Simulation summary

Within vdW-DF2, HfZrTi$_2$O$_8$ in C2/m, no. 12 is found to have a computed E$_g$^dir of 2.374 eV.